Computed values

At the DFT-PBEsol level, CdSiO3 (space group P21/c) (-1% uniaxial strain along [010]) (remark: doubtful) shows a harmonic average of the effective mass of holes over crystal directions of 5.033 mₑ.